Calculated properties

* gas-phase dissociative electron attachment e⁻ + NiCpF → NiCp + F⁻: CCSD(T)//ωB97X-D3(BJ) (remark: not checked against measurements) thermochemical threshold energy at 0 K 1.90 eV
* gas-phase dissociative electron attachment e⁻ + Y(OEt)3 → Y(OEt)2 + OEt⁻: ωB97M-V//ωB97X-D3(BJ) (remark: not checked against measurements) thermochemical threshold energy at 0 K 3.18 eV
* gas-phase dissociative ionization e⁻ + AlCl(NMe2) → AlCl + NMe2⁺ (rearranged) + 2 e⁻: CCSD(T)//ωB97X-D3(BJ) (remark: not checked against measurements) thermochemical threshold energy at 0 K 7.66 eV
* gas-phase dissociative ionization e⁻ + Ti(NMe2)2 → Ti(NMe2) + NMe2⁺ (rearranged) + 2 e⁻: ωB97M-V//ωB97X-D3(BJ) (remark: not checked against measurements; a ground state's spin is unsure) thermochemical threshold energy at 0 K 9.21 eV
* gas-phase dissociative ionization e⁻ + CoCp(CO)(NCMe) → CoCp(NCMe)⁺ (rearranged) + CO + 2 e⁻, NCMe: acetonitrile: r2SCAN-D4//ωB97X-D3(BJ) (remark: not checked against measurements; a ground state's spin is unsure) thermochemical threshold energy at 0 K 7.64 eV
* gas-phase dissociative ionization e⁻ + Ti(SiH3)(NMe2)3 → Ti(NMe2)3⁺ + SiH3 + 2 e⁻: B2GP-PLYP-D3(BJ)//ωB97X-D3(BJ) (remark: not checked against measurements) thermochemical threshold energy at 0 K 8.01 eV
* electron-impact dissociative ionization of gaseous TeH(hmds) to neutral TeH and a rearranged hmds⁺ cation, with 2 electrons leaving, hmds: bis(trimethylsilyl)amido: r2SCAN-D4//ωB97X-D3(BJ) (remark: not checked against measurements) thermochemical threshold energy at 0 K 7.83 eV
* gas-phase dissociative electron attachment e⁻ + FeCpEt(CO)2 → FeEt(CO)2⁻ (rearranged) + Cp: PBE0-D3(BJ)//ωB97X-D3(BJ) (remark: not checked against measurements; the double hybrid and the other functionals disagree) thermochemical threshold energy at 0 K 1.83 eV
* gas-phase dissociative electron attachment e⁻ + AsMe2(NiPr2) → AsMe2⁻ + NiPr2: PBE0-D3(BJ)//ωB97X-D3(BJ) (remark: not checked against measurements) thermochemical threshold energy at 0 K 1.67 eV
* gas-phase dissociative electron attachment e⁻ + AsCl2(OtBu) → AsCl(OtBu)⁻ + Cl: CCSD(T)//ωB97X-D3(BJ) (remark: not checked against measurements) thermochemical threshold energy at 0 K 1.89 eV
* the gas-phase dissociative ionization e⁻ + Ge(hmds)2 → Ge(hmds) + hmds⁺ (rearranged) + 2 e⁻, hmds: bis(trimethylsilyl)amido: ωB97M-V//ωB97X-D3(BJ) (remark: not checked against measurements) thermochemical threshold energy at 0 K 9.17 eV
* gas-phase dissociative electron attachment e⁻ + CrO2H(NMe2) → Cr(O)H(NMe2) + O⁻: PBE0-D3(BJ)//ωB97X-D3(BJ) (remark: not checked against measurements; the double hybrid and the other functionals disagree) thermochemical threshold energy at 0 K 3.51 eV
* electron-impact appearance of ScCl3⁺ from gaseous ScCl3(thf), with neutral THF and 2 e⁻ as co-products, thf: tetrahydrofuran: ωB97M-V//ωB97X-D3(BJ) (remark: not checked against measurements) thermochemical threshold energy at 0 K 12.60 eV
* gas-phase dissociative electron attachment e⁻ + GeEt4 → GeEt3⁻ + C2H5: CCSD(T)//ωB97X-D3(BJ) (remark: not checked against measurements) thermochemical threshold energy at 0 K 1.99 eV
* gas-phase dissociative electron attachment e⁻ + Fe(CO)3(py) → Fe(CO)2(py)⁻ + CO, py: pyridine: r2SCAN-D4//ωB97X-D3(BJ) (remark: not checked against measurements; a ground state's spin is unsure) thermochemical threshold energy at 0 K 0.63 eV
* the gas-phase dissociative ionization e⁻ + WCl5(NEt2) → WCl5⁺ + NEt2 + 2 e⁻: ωB97M-V//ωB97X-D3(BJ) (remark: not checked against measurements) thermochemical threshold energy at 0 K 10.74 eV
* gas-phase ion-pair formation e⁻ + MgCp2(NH3) → MgCp(NH3)⁺ + Cp⁻ + e⁻: B2GP-PLYP-D3(BJ)//ωB97X-D3(BJ) (remark: not checked against measurements) thermochemical threshold energy at 0 K 6.26 eV
* gas-phase dissociative ionization e⁻ + Sc(NH2)(NEtMe)2 → Sc(NEtMe)2 + NH2⁺ + 2 e⁻: PBE0-D3(BJ)//ωB97X-D3(BJ) (remark: not checked against measurements) thermochemical threshold energy at 0 K 15.26 eV
* gas-phase dissociative electron attachment e⁻ + GaMe2Ph → GaMe2⁻ + Ph: CCSD(T)//ωB97X-D3(BJ) (remark: not checked against measurements) thermochemical threshold energy at 0 K 2.80 eV
* gas-phase dissociative ionization e⁻ + TiCl3(hfac) → TiCl2(hfac)⁺ + Cl + 2 e⁻, hfac: hexafluoroacetylacetonato: r2SCAN-D4//ωB97X-D3(BJ) (remark: not checked against measurements) thermochemical threshold energy at 0 K 10.87 eV
* gas-phase dissociative ionization e⁻ + SbCl2(OtBu) → SbCl(OtBu) + Cl⁺ + 2 e⁻: PBE0-D3(BJ)//ωB97X-D3(BJ) (remark: not checked against measurements) thermochemical threshold energy at 0 K 16.46 eV
* gas-phase ion-pair formation e⁻ + MnCp(CO)2(NCMe) → MnCp(CO)(NCMe)⁻ (rearranged) + CO⁺ + e⁻, NCMe: acetonitrile: ωB97M-V//ωB97X-D3(BJ) (remark: not checked against measurements; the double hybrid and the other functionals disagree; a ground state's spin is unsure; spin-contaminated) thermochemical threshold energy at 0 K 14.72 eV
* gas-phase dissociative electron attachment e⁻ + SiI(OMe)3 → Si(OMe)3 + I⁻: CCSD(T)//ωB97X-D3(BJ) (remark: not checked against measurements) thermochemical threshold energy at 0 K 0.63 eV
* the gas-phase dissociative ionization e⁻ + YCl2(OSiMe3) → YCl(OSiMe3) + Cl⁺ + 2 e⁻: ωB97M-V//ωB97X-D3(BJ) (remark: not checked against measurements) thermochemical threshold energy at 0 K 18.35 eV
* gas-phase dissociative electron attachment e⁻ + MoO2(NH2)(iPr-amd) → MoO2(NH2)⁻ + iPr-amd, iPr-amd: N,N'-diisopropylacetamidinato: PBE0-D3(BJ)//ωB97X-D3(BJ) (remark: not checked against measurements) thermochemical threshold energy at 0 K 2.29 eV
* the gas-phase ion-pair formation e⁻ + ZnCl2(NHMe2) → ZnCl(NHMe2)⁺ + Cl⁻ + e⁻: CCSD(T)//ωB97X-D3(BJ) (remark: not checked against measurements) thermochemical threshold energy at 0 K 6.97 eV
* gas-phase dissociative ionization e⁻ + Hf(NiPr2)(OMe)3 → Hf(NiPr2)(OMe)2 + OCH3⁺ (rearranged) + 2 e⁻: B2GP-PLYP-D3(BJ)//ωB97X-D3(BJ) (remark: not checked against measurements) thermochemical threshold energy at 0 K 12.40 eV
* gas-phase ion-pair formation e⁻ + LaCl2(NEt2) → LaCl2⁻ + NEt2⁺ (rearranged) + e⁻: ωB97M-V//ωB97X-D3(BJ) (remark: not checked against measurements) thermochemical threshold energy at 0 K 7.60 eV
* the gas-phase dissociative ionization e⁻ + PCl2(NiPr2) → PCl2⁺ + NiPr2 + 2 e⁻: B2GP-PLYP-D3(BJ)//ωB97X-D3(BJ) (remark: not checked against measurements) thermochemical threshold energy at 0 K 11.70 eV
* gas-phase dissociative ionization e⁻ + Zr(SMe)4 → Zr(SMe)3 + SMe⁺ (rearranged) + 2 e⁻: r2SCAN-D4//ωB97X-D3(BJ) (remark: not checked against measurements) thermochemical threshold energy at 0 K 11.55 eV
* the gas-phase dissociative electron attachment e⁻ + MgCp(OtBu) → MgCp + OtBu⁻: B2GP-PLYP-D3(BJ)//ωB97X-D3(BJ) (remark: not checked against measurements) thermochemical threshold energy at 0 K 2.39 eV
* gas-phase dissociative ionization e⁻ + Co(MeCp)(chd) → Co(MeCp)⁺ + chd + 2 e⁻, chd: 1,3-cyclohexadiene: PBE0-D3(BJ)//ωB97X-D3(BJ) (remark: not checked against measurements; the double hybrid and the other functionals disagree) thermochemical threshold energy at 0 K 8.94 eV